formula & system & functional & remark & result \\
\hline
solid Mo(C5H4tBu)2Br2 & P21212 molecular crystal, primitive cell of 2 formula units & rev-vdW-DF2 & - & mass per unit volume 1.859 g/cm3; smallest of the lattice parameters a, b and c 6.963 Å; intermediate lattice parameter 10.301 Å; longest lattice parameter 12.409 Å; lowest optical phonon frequency at Γ 14 cm^-1 \\
rutile-type TiO$_2$ with 1 substitutional Pb on the Ti sublattice and 1 vacancy on the O sublattice per 16-formula-unit cell & lowest-energy arrangement identified, zero stress, space group Cm (No. 8), axes of the ideal rutile cell with a ≤ b & PBEsol on r²SCAN+rVV10 geometries & not checked against measurements; the rutile cell is partly reconstructed; the rutile cell can't hold a distortion that may lower it & average a-axis dynamical effective charge of oxygen -2.93 e; mean O BEC along b -2.93 e; average c-axis Born charge of oxygen -3.55 e \\
aqueous cleavage of the Si-O bond of SiF3-OSO2OH (a cluster model of SiO2 in sulfuric acid) by HF2⁻ & plus 3 explicit H2O, etchant conc. 1 M, proceeding associatively on a path other than the lowest found & LC-ωPBE-D3(BJ)/SMD//B3LYP-D4 & this method missed its lab check; rough, as a constrained structure stands in for a saddle & Gibbs energy of activation at 25 °C taken as the largest increase from the reactants or any preceding minimum 25.7 kJ/mol \\
dried amorphous SiO2, with strained, exposed Si and 1.4 free OH per nm² & band of the O-H stretch of OH bonded to Si (one mode per cell) at the reacting site before the step O-H* + HfCl4 → O-HfCl3* + HCl, 1.5 nm² cell & r²SCAN+rVV10 & one small patch, and a learned potential made the glass & average interatomic distance in the bonds that stretch 0.960 Å; interatomic force constant along the bond axis, from the Cartesian Hessian 50.7 eV/Å² \\
amorphous solid Co$_{20}$Si$_{80}$ & melted and then quenched & LDA on PBEsol geometries & not fully relaxed; a learned potential made the glass & N(E$_F$) 0.34 states/(eV atom) \\
SiH$_3$Cl(ads) → SiH$_3$(ads) + Cl(ads) on Si-terminated CoSi$_2$(111) & - & r²SCAN+rVV10//rev-vdW-DF2 & not checked against measurements & Δ$_r$E for separately adsorbed species -1.03 eV \\
GeH4 adsorbed on 4H-SiC(0001), with one OH on each top Si atom & coverage 1.02 per nm², intact & RPBE-D3//r²SCAN+rVV10 & not checked against measurements; an idealized termination & adsorption energy (negative if bound) -0.20 eV \\
the gas-phase dissociative electron attachment e⁻ + GaClBr2 → GaBr2 + Cl⁻ & - & ωB97M-V//ωB97X-D3(BJ) & not checked against measurements & 0 K thermochemical threshold energy 0.45 eV \\
CFO(ads) → CF(ads) + O(ads) on the Cu(111) surface & - & optB88-vdW//rev-vdW-DF2 & the same calculation in rev-vdW-DF2 missed its lab check & activation energy from the adsorbed reactant 2.18 eV \\
electron-induced cleavage of a free Co(CO)(NO)(PH$_3$) molecule into neutral Co(CO)(PH$_3$), the NO⁺ fragment ion and 2 outgoing electrons & - & r²SCAN-D4//ωB97X-D3(BJ) & not checked against measurements; the double hybrid and the other functionals disagree & 0 K thermochemical threshold energy 12.10 eV \\
gas-phase dissociation SnCl2(OtBu)⁺ → SnCl(OtBu) + Cl⁺ & - & ωB97M-V//ωB97X-D3(BJ) & not checked against measurements; the ion is at best metastable & dissociation energy at 0 K 6.84 eV \\
one Ir atom on a substrate-free InSe single layer with an isolated Se vacancy in the uppermost Se plane & - & r²SCAN+rVV10 & this method missed its lab check & depth of the deepest binding site below the free-atom energy (positive if bound) 7.22 eV; energy of the transition state for crossing the sheet, with the free atom as zero -3.70 eV; energy relative to bulk Ir at its deepest site 0.37 eV; ΔE$_{TS}$ for passing through the sheet (ref. bulk Ir) 3.88 eV \\